AgZn2GaS4 (I-42m); HSE; calculated band gap 2.77 eV